{"compound": "silicon", "system": "Cr_i-Ge_Si pair, charge +1, spin 5/2, about C2v symmetry, nucleus: Si with 4 Si at 2.35 to 2.36 Å, 4.53 Å from the atom with the most spin, mean of 4 alike", "method": "HSE06", "spin-up minus spin-down electron count in the atom's Voronoi cell [electrons]": 0.008, "site-projected net spin of s character (PAW sphere) [electrons]": 0.001, "Np↑ − Np↓ in the atom's PAW sphere [electrons]": 0.001, "integrated d spin density inside the atomic PAW sphere [electrons]": 0.001}
{"compound": "In-Ga-Zn oxide (amorphous, 3:1:2 metal atomic ratio)", "system": "Zn atom (neighbours O at 1.89, 1.99 and 2.06 Å; nearest metal Zn at 2.82 Å; 2.08 Å from the defect) with the most spin in its sphere at an O vacancy (charge +1; the missing O was bonded to 1 In, 1 Ga and 2 Zn; nearest metals Zn at 2.1 Å, Zn at 2.1 Å, In at 2.5 Å, Ga at 2.9 Å and Ga at 3.2 Å)", "method": "HSE06 on r2SCAN geometries", "remark": "a learned potential made the glass; it may ionize in a larger cell; this form is never the stable one in HSE06", "spin-up minus spin-down s-electron count in the atomic PAW sphere [electrons]": 0.070, "np↑ − np↓ within the atomic PAW sphere [electrons]": 0.050, "on-site d spin population (PAW sphere) [electrons]": -0.001}
{"compound": "Al(CH3)2Cl* dissociation into Al(CH3)Cl* and CH3* on Mo(321)", "method": "r2SCAN+rVV10//rev-vdW-DF2", "remark": "this method puts whole depositions too far uphill", "reaction energy with each species adsorbed separately [eV]": -0.63}
{"compound": "(000-1)-oriented 4H-SiC with its surface capped by H atoms", "system": "neutral Ge atom on Si's site, simulation box cross-sectional area: 0.98 nm2", "method": "r2SCAN+rVV10", "change in the cell's outward dipole (with Ge in the second atomic layer, from the slab with Ge in the sixth atomic layer) [e Å]": 0.01, "change in the cell's outward dipole (with Ge in the fourth atomic layer, from the slab with Ge in the sixth atomic layer) [e Å]": 0.00}
{"compound": "CH3CNHCH3/δ-Ni2Si(100) (Ni-terminated, axes b < a < c)", "method": "RPBE//rev-vdW-DF2", "remark": "the same calculation in rev-vdW-DF2 missed its lab check", "ΔEf (vs. CH4(g), NH3(g), H2(g)) [eV]": 3.45}
{"compound": "Zn_Sn in a puckered SnS single layer without substrate", "method": "r2SCAN+rVV10", "remark": "not checked against measurements", "formation energy when neutral (from hcp Zn and α-Sn) [eV]": -0.19}
{"compound": "clean (110) facet of W", "system": "reaction MoCp2H2 → C10H11Mo* + H* (by C-H scission; MoCp2H2 = bis(cyclopentadienyl)dihydridomolybdenum) at a full inhibitor layer of acetylacetone (enol) (bound by Hacac → C5H7O2* + ½ H2; 2.7 per nm²), 1.48 nm² of surface per supercell", "method": "r2SCAN+rVV10", "remark": "not checked against measurements; the inhibitors move aside, over an unknown barrier", "saddle-point energy relative to the isolated reactants [eV]": 2.00, "Ea from the adsorbed state [eV]": 2.57, "reaction energy from the separated reactants to the adsorbed products [eV]": 1.29}
{"compound": "first transition state for Sc–O bond cleavage in Sc(OH)2(H2O)-OSc(OH)2(H2O) (Sc2O3 cluster model) by H3PO4 in water", "system": "3 further explicit waters, etchant at 1 mol/L, a path on which the metal first binds the new group; at this point: Sc-O forms", "method": "B3LYP-D4/C-PCM", "Sc–O distance to the leaving group [angstrom]": 2.070, "imaginary frequency magnitude [cm-1]": 96, "d(Sc–O) of the forming bond [angstrom]": 2.987, "entering group–reaction centre–leaving group angle [°]": 76}
{"compound": "amorphous HfO2 film surface carrying 6.7 fluorine atoms per nm²", "system": "reaction HfBr* + F* + HBr(g) → HfBr2* + HF(g) at a top Hf atom (originally bonded to 5 F and 1 O), periodic surface cell, 1.19 nm² in area", "method": "ωB97M-V//r2SCAN+rVV10", "remark": "not checked against measurements; a state may be metastable; one patch of a glass that a learned potential made; the surface is metastable, as it has a lower form", "reaction energy of the ligand's uptake [eV]": 0.22}
{"compound": "Cl on O's site in amorphous In-Ga-Zn oxide (In:Ga:Zn = 5:1:3)", "system": "at an O site originally bonded to Zn at 1.99 Å, In at 2.05 Å, In at 2.09 Å", "method": "HSE06 (relaxed in HSE06)", "remark": "a learned potential made the glass; not checked against measurements; one site in one model", "energy of reaction of ½Cl2 with the oxygen vacancy of charge 0 to give a filled site of charge +1 (Fermi level at the bottom of the conduction band, negative if energetically favourable) [eV]": -1.73, "energy of reaction of ½Cl2 with the oxygen vacancy of charge +2 to give a filled site of charge +1 (Fermi level at the bottom of the conduction band, negative if energetically favourable) [eV]": -1.81}
{"compound": "adsorbed CH3C(CH2)OH on Ru(0001)", "method": "optB88-vdW//rev-vdW-DF2", "remark": "the same calculation in rev-vdW-DF2 missed its lab check on binding energies", "G_ads (harmonic), 10 Pa, 200 °C [eV]": -0.12, "G_ads (harmonic), 10 Pa, 300 °C [eV]": 0.16, "G_ads (harmonic), 10 Pa, 400 °C [eV]": 0.44}
{"compound": "interstitial H in amorphous Ga-Zn oxide (Ga:Zn = 1:5)", "system": "150-atom sample no. 7", "method": "HISS", "remark": "a learned potential made the glass; the activation energy is too high, to judge by measurements", "percolation threshold energy for long-range hopping above the most stable site, charge state +1 [eV]": 1.63}
{"compound": "zinc-blende SiGe", "space_group": "F-43m", "system": "N on Si's site, an ordered alloy, net spin 0 μB at charge +1 and 1 μB at charge 0", "method": "r2SCAN", "remark": "from an extrapolated curve; such barriers missed their lab check, and real ones can be far lower", "classical electron capture barrier at charge +1 from the configuration coordinate diagram [eV]": 1.84}
{"compound": "Zr5Sn3P", "space_group": "P6_3/mcm", "system": "r2SCAN lattice parameters and atomic positions", "method": "LAK + Boltzmann transport with a constant mean free path", "remark": "the same calculation in r2SCAN missed its lab check; a component's sign depends on the scattering that is assumed", "ordinary low-field Hall coefficient RH for B ∥ a at 295 K (negative for electrons) [×10⁻¹⁰ m³/C]": 8.84, "low-field ordinary Hall coefficient RH at 295 K for B ∥ c [×10⁻¹⁰ m³/C]": 0.065, "orientation-averaged normal Hall coefficient at 295 K (low field, negative for n-type conduction) [×10⁻¹⁰ m³/C]": 5.92}
{"compound": "HfZrO4", "space_group": "Pc", "system": "interstitial O next to interstitial O, polar orthorhombic phase, Hf and Zr in alternate (001) planes, charge 0, on the O site with 2 Zr at 2.04 to 2.16 Å and 1 Hf at 2.13 Å, atom: Hf with 8 O at 2.04 to 2.66 Å, 2.7 Å from the defect", "method": "HSE06 ΔSCF on r2SCAN geometries", "remark": "such values missed their lab check, which had only other elements; the frozen core may make Hf's shifts 10 to 20% too large", "Hf 4f core-level shift relative to the perfect crystal [eV]": 0.04}
{"compound": "Mn_5 on single-layer WS2", "system": "lowest-energy isomer identified, without surface reaction", "method": "r2SCAN+rVV10", "remark": "this method missed its lab check; rests on an intact structure that is metastable against reacting with the surface", "fragmentation energy, N → 3 + 2 atoms, both fragments adsorbed [eV]": 1.83}
{"compound": "InGaZnO4", "space_group": "P2/m", "system": "Ga on In's site, Ga and Zn ordered in rows, charge 0, on the In site with 6 O at 2.17 to 2.23 Å, atom: Ga with 6 O at 2.01 to 2.12 Å, part of the defect", "method": "r2SCAN ΔSCF", "remark": "such values missed their lab check, which had only other elements", "Ga 2p core-level shift relative to the perfect crystal [eV]": 0.02, "Ga 2p initial-state CLS vs. defect-free bulk [eV]": 0.04, "final-state term of the Ga 2p CLS (referenced to the defect-free bulk) [eV]": -0.02}
{"compound": "P(OH) + H⁻ channel of DEA to gaseous PH(OH)", "method": "ωB97M-V//ωB97X-D3(BJ)", "remark": "not checked against measurements", "thermodynamic threshold energy at 0 K [eV]": 2.38}
{"compound": "gas-phase reaction BCl2(NHtBu) → BCl2 + NHtBu", "method": "ωB97M-V//PBE0-D3(BJ)", "remark": "not checked against measurements", "bond dissociation enthalpy at 298 K [kJ mol⁻¹]": 549.5, "Gibbs energy change on reaction at 298 K and 1 bar [kJ mol⁻¹]": 490, "Gibbs energy change on reaction at 500 K and 1 bar [kJ mol⁻¹]": 449, "Gibbs energy change on reaction at 700 K and 1 bar [kJ mol⁻¹]": 408}
{"compound": "gas-phase reaction Hf(CH3)2Cp2 + cyclo[OSiH2OSiH2] → Hf(OSiH2OSiH2(cyclo[CHCHCHCHCH]))(CH3)2Cp", "system": "second reactant: a molecular model of a siloxane ring of two Si; surface modeled: silica", "method": "ωB97X-D3(BJ)", "ΔS_rxn at 298 K and 1 bar [J/(mol K)]": -125.3, "zero-point energy correction to the reaction enthalpy [kJ mol⁻¹]": -4.8}
{"compound": "Sb_4 on clean β-Mo2N(001)", "system": "unreacted on the surface", "method": "PBEsol", "remark": "the same calculation in r2SCAN+rVV10 missed its lab check", "energy of the heaped or upright form less the flat-lying form [eV]": 2.87}
{"compound": "second intermediate in the aqueous cleavage of the Si-O bond of Si(OH)3-OB(OH)2 (a cluster model of borosilicate glass) by water", "system": "3 further explicit waters, in pure water, associative path; at this point: adduct", "method": "B3LYP-D4/C-PCM", "Si–O distance to the leaving group [angstrom]": 1.757}
{"compound": "silicon dangling bond with one germanium and two silicon neighbors close to the interface of nitrided SiO2 on Si0.75Ge0.25(110) coherently strained to silicon", "system": "0.6 Å into the Si0.75Ge0.25 from interface 1, total charge 0, reaction: Si• + H2 → Si-H + H", "method": "LC-ωPBE", "remark": "one path at one site in one model; the released atom ends up bonded, not free; an end point may not be fully relaxed; more than one step, with one saddle converged; the same calculation in HSE06 missed its lab check", "forward energy barrier [eV]": 0.98}
{"compound": "gaseous AlCl2(AsH3)", "system": "name: (arsine)dichloroaluminium", "method": "ωB97M-V//ωB97X-D3(BJ)", "remark": "not checked against measurements", "ionisation energy (vertical) [eV]": 7.35, "adiabatic IP [eV]": 6.22, "EA_v [eV]": 1.23, "electron affinity (adiabatic, anion in loosely held pieces) [eV]": 2.22, "VDE (anion optimizes to a loose complex of fragments) [eV]": 2.96}
{"compound": "a-MoO3 with 4.1 OH/nm² (Mo native oxide model)", "system": "Hf(NO3)4 adsorbed, 1.46 nm² of surface per supercell", "method": "r2SCAN+rVV10", "remark": "one patch of a glass that a learned potential made", "dipole moment change per cell upon adsorption (positive end outward = positive) [e Å]": -0.40, "zero-point energy (ZPE) contribution to the adsorption energy [eV]": 0.05, "harmonic-limit adsorption entropy at 250 °C, 1 bar [J/(mol K)]": -227}
{"compound": "4H-SiC(0001) surface with one OH bonded to each topmost Si atom", "system": "Zr atom (in C8H26N4Zr; bonded to 4 N, and to 3 O of the surface) of reacted Zr(NMe2)4 (turned into C8H26N4Zr (with H2 from the slab, on O)), coverage 1.02 × 10¹⁴ cm⁻²", "method": "r2SCAN ΔSCF on r2SCAN+rVV10 geometries", "remark": "its lab check passed, but had no case like this; an idealized termination; its calibration, in a metal, may not carry over; other products may be lower; less sure for a transition metal in a compound", "Zr 3d5/2 core-level binding energy (CLBE, from the surface's pre-adsorption vacuum level, aligned to one measured peak) [eV]": 186.13}
{"compound": "(0001)-oriented wurtzite AlN between shorted (111)-oriented nickel electrodes", "system": "single-domain film of 8 cation layers, abrupt interfaces, fcc-Ni coherently strained to the film", "method": "r2SCAN+rVV10", "remark": "not checked against measurements", "out-of-plane polarization ratio P_mid-film/P_bulk [%]": 100}
{"compound": "amorphous In-Zn oxide (In:Zn = 1:2)", "system": "O atom (neighbours Zn at 1.93 Å (which has 4 O), Zn at 1.96 Å (4 O), In at 2.22 Å (6 O), In at 2.32 Å (5 O)), defect-free, quenched sample 1", "method": "r2SCAN ΔSCF", "remark": "not checked against measurements; a learned potential made the glass", "O 1s XPS binding energy shift vs. the mean over O atoms in the defect-free film [eV]": 0.11}
{"compound": "gallium(III) nitride", "system": "Ir_Ga center, net magnetization 2 μB (q = 0), 3 μB (q = -1)", "method": "r2SCAN + one-dimensional multiphonon theory with HSE06 coupling", "remark": "from an extrapolated curve; other routes probably dominate; such values missed their lab check badly, and real capture can be far faster", "hole capture cross section by direct multiphonon emission at 300 K for the defect in charge state -1 [cm²]": 3.1e-23}
{"compound": "amorphous In-Ga-Zn oxide (In:Ga:Zn = 1:1:2)", "system": "O atom (bonded to 2 In, 1 Ga and 1 Zn; 2.77 Å from the defect) at interstitial H (charge -1; as a hydroxyl; nearest metals In at 2.5 Å, In at 2.6 Å, Zn at 2.6 Å, Zn at 2.8 Å and In at 2.9 Å)", "method": "r2SCAN", "remark": "not checked against measurements; a learned potential made the glass; metals trap two of the electrons, and in HSE06 such forms are almost never as stable as charge +1; without the cell's charged background, about 0.2 eV higher per unit of positive charge; with the core hole its sign may differ", "ΔEB(O 1s, initial state) with respect to the pristine-film O average [eV]": -0.02, "initial-state oxygen 1s core-electron binding energy minus that of the same atom without the defect [eV]": -0.15}
{"compound": "monoclinic (P21/c) ZrO2 with Ca on 3.12% of the cation sites and Nb on 6.25% of the cation sites", "system": "stress-free, one quasi-random Zr29Nb2CaO64 cell", "method": "PBEsol", "remark": "not checked against measurements", "orientationally averaged ε∞": 5.38}
{"compound": "nickel monoaluminide", "space_group": "Pm-3m", "system": "step along [1-10] on the (110) surface, stepped (4 4 -1) surface, terraces 11.4 Å across, non-reconstructed one-layer step, edge termination of second-lowest PBEsol formation energy with chemical potentials halfway between their limits, most undercoordinated atom Ni (7 neighbors), depleted in Al by 0.5 atoms per repeat length relative to bulk and terraces", "method": "PBEsol", "remark": "such dipoles came out smaller than the few measured ones", "step-edge dipole p_step per unit cell along the step (positive if the work function drops) [D]": 0.111}